Simulation summary

| Crystal | Space group | System | Functional | NQCC of ¹¹⁵In [MHz] | net spin within the atom's Voronoi cell [electrons] |
|---|---|---|---|---|---|
| bixbyite indium sesquioxide | Ia3̄, no. 206 | F interstitial, charge 0, spin 1/2, about C1 symmetry, nucleus: In with 6 O at 2.11 to 2.24 Å, 4.64 Å from the atom with the most spin | PBEsol on HSE06 geometries | 106 | 0.002 |